Computed values

Within PBE, rhombohedral ordered Ta0.5Nb0.5Si (R-3m, No. 166) is found to have a formation energy per atom of -0.13 eV/atom.